Formula; System; Theory; Remark; Bader charge of the reacting Mo atom at the transition state [e]; Bader charge of the reacting C atom at the transition state [e]; Bader charge of the reacting H atom at the transition state [e]
pristine Mo(110); "reaction Mo(NMe2)4 → C8H23MoN4* + H* (by C-H scission; Mo(NMe2)4 = tetrakis(dimethylamido)molybdenum), 1.12 nm² supercell"; r2SCAN+rVV10; other bonds change too; 0.19; 0.20; -0.22